Crystal; Space group; Case; Functional; Minimum vertical separation between the two lowest conduction bands near the CBM (HSE06, up to 5 eV) [eV]
tetragonal MgCdGe2P4; No. 82; carriers: electrons; HSE06 hybrid DFT; 0.04